{"formula": "orthorhombic Sc3HfSi8", "sg": "Pmm2", "xc": "DFT-r2SCAN", "stiffness matrix element C44 [GPa]": 91.7, "stiffness matrix element C55 [GPa]": 102, "stiffness matrix element C66 [GPa]": 118}
{"formula": "hexagonal Ba2Ag12In7", "sg": "P-6", "xc": "DFT-r2SCAN", "minimum Ag–In interatomic distance [Å]": 2.82, "first-neighbor distance r(Ag–Ag) [Å]": 2.84, "minimum Ba–Ag interatomic distance [Å]": 3.45}